Simulation summary

LaFeSi2 (P21/m); BEEF-vdW; density of states within about 0.4 eV of the Fermi energy: 0.594 states/eV per atom
Rh4CuAl3 (Pmmm), Li dopant on a Cu site, 1 out of 4; DFT (r2SCAN); density of states within about 0.4 eV of the Fermi energy: 0.363 states/eV per atom
D022 VAl3 (I4/mmm), Ta substituting for Al (site 2 of 2), 1 in 27; hybrid DFT (HSE06); density of states within about 0.4 eV of the Fermi energy: 0.218 states/eV per atom
Mo2AlC (R3m), B dopant on a C site, 25% B-doped; hybrid DFT (HSE06); density of states within about 0.4 eV of the Fermi energy: 0.379 states/eV per atom
Sc3CoAl3Sn2 (P31m), neutral Al vacancy defect, simulation box of 27 atoms; HISS; density of states within about 0.4 eV of the Fermi energy: 0.261 states/eV per atom
Ba2Sr3Ga5Sn (P-6m2), neutral H interstitial, 33-atom cell; DFT (r2SCAN); density of states within about 0.4 eV of the Fermi energy: 0.291 states/eV per atom
γ-brass Ag9In4, neutral Ag vacancy defect (site 5 of 6), simulation box of 52 atoms; SOGGA; density of states within about 0.4 eV of the Fermi energy: 0.219 states/eV per atom
Hf3Si2 (P4/mbm), Na substituting for Hf (6-fold site), 1 in 18; LAK; density of states within about 0.4 eV of the Fermi energy: 0.545 states/eV per atom
SiGe7 (Cm); DFT (PBEsol); density of states within about 0.4 eV of the Fermi energy: 0.068 states/eV per atom; mixing energy relative to Si and Ge in the P63/mmc structure: 5.451 meV atom⁻¹
Ta2NbV2N5 (P3m1), neutral Nb antisite on the Ta site (site 2 of 2), simulation box of 40 atoms; DFT (r2SCAN); density of states within about 0.4 eV of the Fermi energy: 0.121 states/eV per atom
CaYRhGa (Amm2), Pb dopant on a Ga site, 25% Pb-doped; hybrid DFT (HSE06); density of states within about 0.4 eV of the Fermi energy: 0.583 states/eV per atom
La3Pd2Sn4 (C2/m); hybrid DFT (HSE06); density of states within about 0.4 eV of the Fermi energy: 0.427 states/eV per atom
Sc2CuGa2 (P4/mbm), neutral Sc antisite on the Ga site, simulation box of 30 atoms; DFT (PBEsol); density of states within about 0.4 eV of the Fermi energy: 0.633 states/eV per atom
Co7Cu (R-3m); DFT (PBEsol); density of states within about 0.4 eV of the Fermi energy: 1.047 states/eV per atom; spin polarization around the Fermi energy: -60.02 %; modulus of rigidity (Hill average): 107.2 GPa; VRH Young's modulus: 278.3 GPa; elastic constant C11: 410.9 GPa; elastic constant C12: 164.8 GPa
CrAl7 (Fm-3m), neutral Al vacancy (next to 10 Al and 2 Cr), 32-atom cell; HISS; density of states within about 0.4 eV of the Fermi energy: 0.305 states/eV per atom; spin polarization around the Fermi energy: 15.12 %; maximum site-projected spin moment: 3.850 μ_B
CaRhAl11 (P-1); HISS+SOC; density of states within about 0.4 eV of the Fermi energy: 0.297 states/eV per atom